Simulation summary

DD-PBE0 run on N on O's site in amorphous In-Ga-Zn oxide (In:Ga:Zn = 1:1:2), at an O site originally bonded to Ga at 1.84 Å, Ga at 1.88 Å, Zn at 1.97 Å (remark: a learned potential made the glass; not checked against measurements, and a related check on crystals missed; one site in one model) finished: energy change on filling the oxygen vacancy from ½N₂ (charge 0 before and -1 after, Fermi level at the conduction band edge, negative if favourable) = -0.71 eV, energy change on filling the oxygen vacancy from ½N₂ (charge +2 before and -1 after, Fermi level at the conduction band edge, negative if favourable) = -0.76 eV
HSE06 run on an interstitial O2 molecule in amorphous In-Ga oxide (In:Ga = 1:5), at a site beside a void where it rests at charge 0 as a triplet O2 molecule, with O bonded to no metal, and O bonded to no metal (remark: a learned potential made the glass; not checked against measurements, and a related check on crystals missed; one site in one model; includes a lasting rearrangement of the glass) finished: correlation energy U including structural relaxation = 0.37 eV
RPBE run on Al(111)-supported In5 cluster, lowest form found, unreacted with the surface (remark: the same calculation in r2SCAN+rVV10 missed its lab check; a larger cell may hold a lower, longer shape) finished: E_(N−1) + E_1 − E_N (adsorbed clusters and isolated adatom) = 0.15 eV
r²SCAN + Landauer transport run on H_i at the asymmetric 70° GB (10 6̄ 4̄ 1)/(8 6̄ 2̄ 9̄), hcp Ru, site ranked 102 of 112 from the most stable by a learned potential, 0.99 solute atoms per nm² (remark: this method missed its lab check on pure metals' clean boundaries) finished: impurity-induced excess boundary resistance (resistance × area) = 0.059 fΩ m², resistance–area product (RA) = 0.819 fΩ m², electron reflection coefficient R (mean), (10 6̄ 4̄ 1) side incidence = 53.6 %, electron reflection coefficient R (mean), (8 6̄ 2̄ 9̄) side incidence = 59.2 %, Landauer conductance per unit area = 0.6885 ×10¹⁵ S/m²
HSE06 on r²SCAN geometries run on gallium zinc oxide (amorphous, 1 Ga per 1 Zn), H atom (neighbours Ga at 1.70 Å (which has 3 O), Zn at 1.70 Å (3 O); nearest O at 2.61 and 2.76 Å) at an O vacancy holding one H (charge 0; as H on metal; the missing O was bonded to 2 Ga and 2 Zn; nearest metals Zn at 1.9 Å, Ga at 2.1 Å, Ga at 2.1 Å, Zn at 2.3 Å and Zn at 3.2 Å) (remark: a learned potential made the glass; this form is never the stable one in HSE06) finished: s-projected atomic spin population (PAW sphere) = 0.006 electrons
r²SCAN+rVV10 run on RuCpEt(CO)2 adsorbed on Si(100)-(2×1), with one OH and one H on each dimer, and every OH on the same side of the row, coverage 0.85 per nm², intact finished: E_def(surface) = 0.11 eV, adsorbate preparation energy = 0.00 eV, adsorbate-surface interaction energy relative to the deformed fragments = -0.75 eV, nonlocal dispersion contribution to the adsorption energy = -0.41 eV
r²SCAN+rVV10 with PBEsol's Born charges and ε∞ run on perovskite compound LaScO₃, (110) film at 0% biaxial strain, space group P-1, pseudocubic axes a ≤ b, single domain at 0 K and fixed strain (remark: not checked against measurements) finished: directionally averaged static relative permittivity ε_r = 29.9, static out-of-plane permittivity = 29.9, ε_s along a = 30.1, b-axis static k value = 29.9, zero-frequency relative permittivity for E ∥ c = 29.8
r2SCAN run on amorphous In-Ga-Zn oxide (In:Ga:Zn = 2:1:2), In atom (neighbours O at 2.03, 2.04, 2.10, 2.22 and 2.53 Å; nearest metal Zn at 3.04 Å; 2.27 Å from the defect) at an O vacancy (charge +2; the missing O was bonded to 2 In and 2 Zn; nearest metals Zn at 1.8 Å, In at 2.3 Å, Zn at 2.9 Å, In at 2.9 Å and Zn at 3.2 Å) (remark: not checked against measurements; a learned potential made the glass; without the cell's charged background, about 0.2 eV higher per unit of positive charge; with the core hole its sign may differ) finished: initial-state indium 1s core-electron binding energy minus its mean value in the film without defects = 0.23 eV, ΔE_B(In 1s, initial state) with respect to the same site in the defect-free cell = 0.56 eV
PBEsol run on anatase TiO₂ co-doped with 2 Al substituting for Ti and 2 interstitial H per 8 formula units, lowest arrangement found, stress-free, space group P21, the ideal anatase cell's axes a ≤ b, single domain at 0 K and fixed strain (remark: the same calculation in r2SCAN+rVV10 missed its lab check) finished: ε_r along b between E = −1 and +1 MV/cm = 36.8, induced dipole moment per unit volume along b at 1 MV/cm (dielectrically stiffer sense) = 3.15 μC cm⁻², stored energy density U under an electric field of 1 MV/cm in the less polarizable sense along b = 1.57 J/cm³, induced polarization along b at 1 MV/cm for the field polarity with the larger response = 3.19 μC cm⁻², stored energy density U under an electric field of 1 MV/cm in the more polarizable sense along b = 1.59 J/cm³
ωB97M-V//r²SCAN+rVV10 run on HF adsorbed on bare tetragonal SrTiO3(001), TiO2-ended, coverage 0.83 per nm², intact (remark: not checked against measurements; the real surface's reconstruction is left out; at best metastable, as a reacted form is lower in r2SCAN+rVV10) finished: ΔE_ads (negative means binding) = -0.51 eV
r²SCAN-D4//ωB97X-D3(BJ) run on electron-induced dipolar dissociation of gaseous SnFCl₂ into F⁻ and SnCl₂⁺ (remark: not checked against measurements) finished: thermodynamic threshold energy at 0 K = 9.59 eV
transition-state theory on rev-vdW-DF2//r²SCAN+rVV10 run on bare Pt(111) surface, reaction [C2H3O2]* + HfCl4 → Cl* + [C2H3O2]HfCl3* at a full inhibitor layer of acetic acid (bound by AcOH → C2H3O2* + ½ H2; 7.2 per nm²), 1.67 nm² cell, gas at 10 Pa (remark: not checked against measurements; an inhibitor lifts off the surface, over an unknown barrier; an unconfirmed saddle; includes a rearrangement of the surface; with estimated vibrations) finished: log10 of the backward rate constant (s⁻¹) at 250 °C = 2.9, log₁₀ of the forward reaction rate per surface site (s⁻¹) at 250 °C, back reaction ignored = 3.5
r²SCAN with semicore states run on amorphous In-Ga oxide (In:Ga = 1:2), O atom (bonded to 2 In and 2 Ga at 1.88 to 2.39 Å), defect-free, quenched sample 1 (remark: such values missed their lab check; a learned potential made the glass) finished: ¹⁷O C_Q = -2.74 MHz
B2GP-PLYP-D3(BJ)//ωB97X-D3(BJ) run on gaseous Si(vinyl), name: vinylsilicon (remark: not checked against measurements) finished: ionisation energy (vertical) = 6.90 eV, adiabatic ionization energy (AIE) = 6.73 eV, vertical electron affinity (VEA) = 1.00 eV, adiabatic electron affinity E_ea = 1.04 eV, anion VDE = 1.06 eV
ωB97X-D3(BJ) run on gaseous NCO⁻, singlet, anion of: the neutral radical of the isocyanato ligand finished: harmonic vibrational frequency of mode 1 of 4 (ascending order) = 656 cm^-1, harmonic vibrational frequency of mode 2 of 4 (ascending order) = 656 cm^-1, harmonic vibrational frequency of mode 3 of 4 (ascending order) = 1272 cm^-1, harmonic vibrational frequency of mode 4 of 4 (ascending order) = 2229 cm^-1
TASK on r²SCAN+rVV10 geometries run on ferroelectric orthorhombic (Pca2_1) Hf₀.₅Zr₀.₅O₂(001) sandwiched between short-circuited Si-terminated CoSi₂(001) electrodes, 8 cation planes thick, ordered alloy, fluorite-type CoSi2 strained to fit the film, abrupt single-domain model, polarization counted from cubic fluorite, with 1 O removed for each outermost cation at its top interface (remark: not checked against measurements; the electrode is strained by up to 5.1%) finished: Φ_Bn(P↑) − Φ_Bn(P↓), averaged over both interfaces = -0.87 eV
TASK run on an O vacancy near the interface of Al2O3 on Al0.25Ga0.75N(0001), 2.7 Å into the amorphous Al2O3 from interface 1, the Ga face, (0001), of Al0.25Ga0.75N against Al2O3, at a site bonded to 4 Al (remark: one site in one model; shallow levels aren't counted; includes a wider rearrangement of the stack; a lower structure may be missing) finished: lowest-energy charge state with the Fermi level at the Al₀.₂₅Ga₀.₇₅N valence band edge = 2 e, thermodynamically stable charge state at E_F = E_CBM in Al₀.₂₅Ga₀.₇₅N = 0.00 e
r²SCAN molecular dynamics run on graphite(0001) slab, one impact of a neutral 5 eV Ar atom, incident at 45° from the normal, on a line that passes 1.26 Å from C at the top and 0.43 Å from C at the top, slab at 0 K (remark: not checked against measurements; the total energy wasn't well conserved; one trajectory, not a mean) finished: E_kin(reflected Ar) = 2.70 eV, final-to-initial energy ratio of scattered Ar = 53.9 %
r2SCAN run on extra Rh atom in organosilicate low-k glass (SiCOH) with one methyl group bonded to each Si, charge +2, mean over cells' lowest sites (remark: this method missed its lab check; the glass is a bond-switching model) finished: nearest-neighbour distance from Rh = 1.98 angstrom
rev-vdW-DF2 run on Ti(N(CH3)2)3Cp(NH) adsorbed on N/Ti-terminated TiN(100) finished: Bader charge on the adsorbate (net) = -1.17 e, ΔΦ (after minus before adsorption) at one adsorbate per 1.34 nm² = 0.05 eV, maximum harmonic vibrational wavenumber of the adsorbate = 3388 cm^-1
r²SCAN+rVV10 run on layered hexagonal AlN co-doped with 4.17 cat% Ca and 4.17 cat% Hf, held flat, stress-free, one quasi-random Al44Ca2Hf2N48 cell finished: effective number of nearest neighbors of Al = 4.6, average bond length of Al = 1.954 angstrom, effective number of nearest neighbors of Ca = 5.0, average bond length of Ca = 2.210 angstrom, effective number of nearest neighbors of Hf = 4.9, average bond length of Hf = 2.082 angstrom
PBEsol on r²SCAN geometries run on CuAl₂ (space group I4/mcm), copper-site sodium (Na(Cu)), rich limits set by the pure elements or spontaneous vacancies, ignoring other compounds (remark: not checked against measurements) finished: solution energy of Na under Cu-rich conditions, relative to bulk Na = 3.03 eV, solution energy of Na under Al-rich conditions, relative to bulk Na = 2.51 eV
rev-vdW-DF2 run on SiIOCH(CH₂N(CH₃)₂)(CH₃) on the Ni-terminated δ-Ni₂Si(100) surface (b < a < c) finished: Bader charge on the adsorbate (net) = 0.31 e, ΔΦ (after minus before adsorption) at one adsorbate per 1.05 nm² = -0.99 eV, maximum harmonic vibrational wavenumber of the adsorbate = 3046 cm^-1
r²SCAN+rVV10 run on HBr adsorbed at a hydroxylated wurtzite ZnO(0001) surface bearing 5.6 OH in bridging sites per nm², coverage 0.92 per nm², intact (remark: the slab has an unscreened polarization field; at best metastable, as a reacted form is lower in r2SCAN+rVV10; a bond of the surface opens) finished: shortest non-bonded adsorbate Br to surface Zn distance = 3.38 angstrom, largest change in Br-H bond length on adsorption = 0.014 angstrom
r²SCAN with spin–orbit coupling run on Sc₃OsC₄ (space group Immm), r2SCAN structure, axes a < b < c finished: G/A (ballistic) across (001) = 0.177 ×10¹⁵ S/m², G/A (ballistic) across (100) = 0.299 ×10¹⁵ S/m², G/A (ballistic) across (010) = 0.614 ×10¹⁵ S/m², G/A (ballistic) across (110) = 0.444 ×10¹⁵ S/m², G/A (ballistic) across (101) = 0.296 ×10¹⁵ S/m², G/A (ballistic) across (011) = 0.582 ×10¹⁵ S/m²
PBEsol run on pseudomorphic Zn on Nb(110) (remark: the same calculation in r2SCAN+rVV10 missed its lab check on wetting) finished: ΔE per atom for adding monolayer 1 from unstrained bulk metal (< 0 for wetting) = -0.47 eV, ΔE per atom for adding monolayer 2 from unstrained bulk metal = 0.04 eV, ΔE per atom for adding monolayer 3 from unstrained bulk metal = 0.05 eV, change in surface energy on adding the first monolayer, relative to the bulk metal = -1.01 J/m², binding energy per atom of the first monolayer relative to free atoms (positive = bound) = 2.06 eV, energy per atom for the first ML to go subsurface, under the outermost substrate layer = 0.88 eV
B3LYP-D4/C-PCM run on intermediate in the aqueous cleavage of the Al-N bond of [Al(OH)3-NH2]⁻ (a cluster model of AlN in an alkali) by H2O2 (keeping its O-O bond), 3 further explicit waters, etchant at 1 mol/L, a path on which the metal first binds the new group; at this point: with the bond whole and a new group other than water on the metal finished: internuclear distance of the scissile Al–N bond to the leaving group = 2.067 angstrom
rev-vdW-DF2 run on reaction Rh(acac)(CO)2* + O* → Rh(acac)(CO)* + CO2* on Rh(111), acac: acetylacetonate (remark: this method puts whole depositions too far uphill) finished: reaction energy E_rxn, non-interacting separate adsorbates = 0.83 eV
HSE06 run on Y,Ti-codoped polar orthorhombic (Pca2_1) HfO₂ with Y on 12.5% and Ti on 6.25% of the cation sites and compensating vacancies on 3.12% of the O sites, stress-free, one quasi-random Hf26Y4Ti2O62 cell (remark: not checked against measurements; the polar phase is strongly distorted) finished: calculated E_gap (counting any defect levels) = 4.7 eV
PBE0-D3(BJ) on a saddle from the learned potential OrbMol-v2 run on the gas-phase addition RuOF4 + BH3 → RuH(BH2O)F4 (remark: not checked against measurements; DFT didn't confirm this saddle) finished: ΔE_el(separated reactants → TS) for step 1 of 2 on the singlet potential energy surface = 0.3 kJ mol⁻¹, ΔE_el(separated reactants → TS) for step 2 of 2 on the singlet potential energy surface = -30.4 kJ mol⁻¹
DD-r²SCAN run on w-AlN, nitrogen-site oxygen paired with aluminum-site yttrium (O(N)–Y(Al)), in its lowest form at each charge (remark: not checked against measurements) finished: (+1/-1) thermodynamic transition level above the valence band edge = 5.64 eV, pressure coefficient of ε(+1/-1) − E_V = 22 meV/GPa, d[E_C − ε(+1/-1)]/dP = 22 meV/GPa
r²SCAN+rVV10 run on one Cs atom on a free-standing trigonal-prismatic (1H) WS₂ monolayer missing one S atom from its upper face (remark: not checked against measurements) finished: out-of-plane diffusion barrier across the sheet from the top side, from the landing site = 13.47 eV, activation energy for passing through the sheet from below, starting from the landing site = 13.05 eV